DFT results

PBEsol ΔSCF on r²SCAN+rVV10 geometries gives a C atom (in a molecule with no bond to the surface; bonded to 3 H and C; one of 12 alike) of intact adsorbed Hf(OtBu)4 on β-Si$_{3}$N$_{4}$(0001) (6.0 NH$_{2}$/nm², 6.0 NH/nm²) (adsorption density 0.67 nm⁻²) (remark: not checked against measurements) a core-level C 1s binding-energy shift (relative to C bonded to 3 H and C in gaseous Hf(OtBu)4) of -0.76 eV.
HSE06 ΔSCF on r²SCAN+rVV10 geometries predicts that a C atom (in a molecule with no bond to the surface; bonded to 3 H and C; one of 2 alike) of intact adsorbed acetylacetone (enol) on hydroxylated α-Al$_{2}$O$_{3}$(0001) surface with 15.3 bridging OH groups per nm² (adsorption density 0.73 nm⁻²) (remark: not checked against measurements) has a ΔBE(C 1s) relative to the C bonded to 3 H and C in gaseous acacH, average of 2 such atoms of -1.22 eV.
HSE06 ΔSCF on r²SCAN+rVV10 geometries predicts that a C atom (bonded to 3 C, and to Hf of the surface) of intact adsorbed Ru(EtCp)2 on clean monoclinic HfO$_{2}$(001) slab (adsorption density 0.95 nm⁻²) (remark: not checked against measurements; the surface is metastable, as it has a lower form; partly dissociated, with a bond stretched by over 18%; a bond of the surface opens; less sure, as electrons probably drifted into a level that the hole pulls down) has a core-level C 1s binding-energy shift (relative to C bonded to 3 C and Ru in gaseous Ru(EtCp)2) of -0.10 eV.
RPBE ΔSCF on r²SCAN+rVV10 geometries predicts that a C atom (bonded to 3 H and N; one of 2 alike) of intact adsorbed SiH3(NMe2) on clean Mo(110) surface (adsorption density 0.89 nm⁻²) (remark: not checked against measurements; at best metastable, as a reacted form is lower) has a core-level C 1s binding-energy shift (relative to C bonded to 3 H and N in gaseous SiH3(NMe2), after adding the adsorbate-free surface's work function) of -1.56 eV.
HSE06 ΔSCF on r²SCAN+rVV10 geometries gives a C atom (in C8H17FeN2; bonded to H, N and 2 C; one of 2 alike) of the adsorbed product of the step O-H* + Fe(iPr-amd)2 → O-Fe(iPr-amd)* + HiPr-amd (iPr-amd = N,N'-diisopropylacetamidinato) on (101) face of alpha-cristobalite SiO$_{2}$ carrying 4.9 hydroxyls per square nanometre as single silanols (adsorption density 0.61 nm⁻²) (remark: not checked against measurements; the product may have lower forms; less sure, as electrons probably drifted into a level that the hole pulls down) a carbon 1s core-electron binding energy shift (ΔCEBE) from C bonded to 4 H in gaseous CH$_{4}$ of 0.11 eV.
r²SCAN ΔSCF predicts that C on O's site next to Ti on Zr's site in monoclinic ZrO2 (space group P21/c) (charge -2, on the O site with 4 Zr at 2.15 to 2.27 Å, atom: C with 1 Ti at 1.90 Å and 3 Zr at 2.17 to 2.22 Å, part of the defect) (remark: such values missed their lab check; less sure, as charge may have moved towards the hole) has a C 1s core-level binding energy shift relative to interstitial C in charge state +4 of -11.56 eV and a final-state contribution to the C 1s core-level shift relative to interstitial C in charge state +4 of -1.62 eV.
PBEsol ΔSCF on r²SCAN+rVV10 geometries predicts that a C atom (bonded to 3 H and N; one of 8 alike) of intact adsorbed Hf(NMe2)4 on bare 4H-SiC(11$\bar{2}$0) (adsorption density 0.93 nm⁻²) (remark: not checked against measurements; partly dissociated, with a bond stretched by over 18%) has a C 1s CLS referenced to C bonded to 3 H and N in free Hf(NMe2)4, average of 8 like atoms of 0.55 eV.
r²SCAN ΔSCF on r²SCAN+rVV10 geometries gives a C atom (bonded to 3 H and N; one of 2 alike) of intact adsorbed SiH3(NMe2) on Ru(0001), with a full layer of H in fcc hollows (coverage 0.99 per nm²) (remark: not checked against measurements) a core-level C 1s binding-energy shift (relative to C bonded to 3 H and N in gaseous SiH3(NMe2), after adding the adsorbate-free surface's work function) of -0.91 eV, an initial-state part of the C 1s shift (relative to C bonded to 3 H and N in gaseous SiH3(NMe2), after adding the adsorbate-free surface's work function) of 1.16 eV and a final-state (screening) part of the C 1s shift (relative to C bonded to 3 H and N in gaseous SiH3(NMe2), after adding the adsorbate-free surface's work function) of -2.07 eV.
PBEsol ΔSCF on HSE06 geometries predicts that a C atom (bonded to 3 Si at 1.77 to 1.78 Å; 2.1 Å from the defect's centre; 5.7 Å into the 4H-SiC from the interface at the C face (000-1) of 4H-SiC) (the higher in binding energy of 2 such) at a Si vacancy (charge -3; spin moment 1 μB; 6.4 Å into the 4H-SiC from the interface at the C face (000-1) of 4H-SiC) in a stack of SiO$_{2}$/4H-SiC (polar faces) (remark: atoms' shifts narrowly missed their lab check; one small model of the interface; the mean of any spin-split line) has a ΔBE(C 1s) vs. the interior average of defect-free 4H-SiC of -2.82 eV.
r²SCAN ΔSCF on r²SCAN+rVV10 geometries predicts that a C atom (bonded to 3 H and Si; one of 3 alike) of intact adsorbed SiMe3(NMe2) on 0.25 ML O(fcc)/Ir(111)-(2×2) (adsorption density 0.98 nm⁻²) (remark: not checked against measurements; at best metastable, as a reacted form is lower) has a core-level C 1s binding-energy shift (relative to C bonded to 3 H and Si in gaseous SiMe3(NMe2), after adding the adsorbate-free surface's work function) of -0.17 eV.
r²SCAN ΔSCF on r²SCAN+rVV10 geometries predicts that a C atom (bonded to 2 H, C and Zn, and to Al of the surface; C-C 1.57 Å, C-Zn 1.96 Å, C-surface Al 2.20 Å) of intact adsorbed ZnEt2 on (0001) surface of AlN with three fluorine atoms for every four outermost aluminum atoms (adsorption density 1.00 nm⁻²) (remark: not checked against measurements; the slab has an unscreened polarization field; at best metastable, as a reacted form is lower; a bond of the surface opens) has a C 1s BE shift from C bonded to 2 H, C and Zn in gaseous ZnEt2 of 0.80 eV, an initial-state C 1s CLS relative to C bonded to 2 H, C and Zn in gas-phase DEZn of 2.19 eV and a final-state (screening) part of the C 1s shift (relative to C bonded to 2 H, C and Zn in gaseous ZnEt2) of -1.39 eV.
r²SCAN ΔSCF on r²SCAN+rVV10 geometries predicts that a C atom (in C2H5; bonded to 2 H and C, and to Zn of the surface) of reacted GaEt3 (split into C4H10Ga (on O) and C2H5 (on Zn)) on hydroxylated (0001) surface of wurtzite ZnO with 5.6 bridging OH groups per nm² (adsorption density 0.92 nm⁻²) (remark: not checked against measurements; the slab has an unscreened polarization field; other products may be lower) has a ΔBE(C 1s) relative to C bonded to 2 H, C and Ga in gaseous GaEt3 of -3.24 eV, an initial-state contribution to the C 1s core-level shift relative to C bonded to 2 H, C and Ga in gas-phase GaEt3 of -1.70 eV and a final-state (screening) part of the C 1s shift (relative to C bonded to 2 H, C and Ga in gaseous GaEt3) of -1.54 eV.